SrYRh2In4 (Amm2) / r²SCAN / minimum rhodium–indium bond distance d_min 2.75 angstrom / minimum strontium–rhodium bond distance d_min 2.89 angstrom / minimum yttrium–rhodium bond distance d_min 2.89 angstrom